crystal & space group & case & method & remark & result \\
\hline
cubic Ir & No. 225 & Be substitutional (Be$_{\mathrm{Ir}}$) & PBEsol on r2SCAN geometries & not checked against measurements & dissolution energy of Be, referenced to bulk Be -0.28 eV \\
hexagonal MoC & No. 187 & Bi at the C position (Bi$_{\mathrm{C}}$) & optB86b-vdW on r2SCAN geometries & not checked against measurements & Bi impurity formation energy, referenced to bulk Bi and diamond 9.80 eV \\
orthorhombic Ni$_{2}$Si & No. 62 & K at the Si position (K$_{\mathrm{Si}}$), rich limits from the elemental reference phases or the onset of spontaneous vacancy formation, neglecting secondary compound phases & PBEsol on r2SCAN geometries & not checked against measurements & K impurity formation energy in the Ni-rich limit, referenced to bulk K 4.36 eV; K impurity formation energy in the Si-rich limit, referenced to bulk K 6.23 eV \\
an extra Co atom in amorphous Al2SiO5 & - & charge +3, Fermi level at mid-gap, mean over cells' lowest sites & DD-PBE0 on r2SCAN geometries & not checked against measurements; a learned potential made the glass; charge or spin leaves the guest in some cells; an electronic state is unsure; this method may prefer other sites & E$_{sol}$ vs. isolated Co atom -0.85 eV \\
Mo3Al & Pm-3n & Ni on Mo's site, rich limits set by the pure elements or spontaneous vacancies, ignoring other compounds & optB86b-vdW on r2SCAN geometries & not checked against measurements & Ni impurity formation energy in the Mo-rich limit, referenced to bulk Ni 1.10 eV; Ni impurity formation energy in the Al-rich limit, referenced to bulk Ni 0.80 eV \\
Sb atom inserted into amorphous Ti$_{37}$Al$_{27}$C$_{36}$ & - & geometry-optimized from the largest cavities, site average & RPBE on r2SCAN geometries & not checked against measurements; a learned potential made the glass; an estimate, as the glass settled further at some sites & E$_{sol}$ (ref. bulk Sb) 1.14 eV \\
HfB2 & P6/mmm & Si on B's site & PBEsol on r2SCAN geometries & not checked against measurements; may not be converged with the cell's size & Si impurity formation energy, referenced to bulk Si and bulk B 2.66 eV \\
cubic ScAl & No. 221 & Ga at the Al position (Ga$_{\mathrm{Al}}$), rich limits from the elemental reference phases or the onset of spontaneous vacancy formation, neglecting secondary compound phases & optB86b-vdW on r2SCAN geometries & not checked against measurements & Ga impurity formation energy in the Sc-rich limit, referenced to bulk Ga -1.21 eV; Ga impurity formation energy in the Al-rich limit, referenced to bulk Ga -0.26 eV \\